Simulation summary

Pd migration by the interstitial mechanism in Ni2Si [Pnma] (axes b < a < c) was studied in DFT-r2SCAN, where its Bader charge on Pd at the saddle point equals -1.02 e, its Pd magnetic moment at the saddle point equals 0 μ_B, its relaxation volume at the saddle point equals 26.4 Å^3, its minimum Pd-Si distance at the transition state equals 2.17 Å and its minimum Pd-Ni distance at the transition state equals 2.24 Å.

Within DFT-r2SCAN, an added Pd atom in NbC [Fm-3m] (having taken the site of one C, which it pushed off) is found to have a partial charge on palladium from Bader analysis of -0.85 e, a magnetic moment on the Pd atom of 0 μ_B, a V_rel of 19.8 Å^3, a minimum Pd-C distance of 2.13 Å and a minimum Pd-Nb distance of 2.47 Å.

Palladium interstitial migration in C1 W1 [P-6m2, no. 187] was studied in DFT-r2SCAN, where its Bader charge on Pd at the saddle point equals -0.49 e, its Pd magnetic moment at the saddle point equals 0 μ_B, its relaxation volume at the saddle point equals 19.9 Å^3, its minimum Pd-C distance at the transition state equals 2.07 Å and its minimum Pd-W distance at the transition state equals 2.33 Å.

Within DFT-r2SCAN, interstitial Pd in Nb2N [P-31m] is found to have a partial charge on palladium from Bader analysis of -0.95 e, a magnetic moment on the Pd atom of 0 μ_B, a V_rel of 15.7 Å^3, a minimum Pd-Nb distance of 2.44 Å and a minimum Pd-N distance of 2.62 Å.

Palladium interstitial migration in N2 Ta1 Ti1 [I41/amd, no. 141] (chemically ordered alloy) was studied in DFT-r2SCAN, where its Bader charge on Pd at the saddle point equals -0.09 e, its Pd magnetic moment at the saddle point equals 0 μ_B, its relaxation volume at the saddle point equals 25.5 Å^3, its minimum Pd-N distance at the transition state equals 1.95 Å, its minimum Pd-Ti distance at the transition state equals 2.15 Å and its minimum Pd-Ta distance at the transition state equals 2.32 Å.